{"formula": "GdMnO4", "sg": "I41/a", "xc": "DFT (PBE)", "density [g/cm³]": 6.21, "energy above competing phases [meV/atom]": 56, "cohesive energy [eV/atom]": 5.69}
{"formula": "half-Heusler SmPtSb", "xc": "DFT (PBE)", "density [g/cm³]": 10.30, "energy above competing phases [meV/atom]": -129}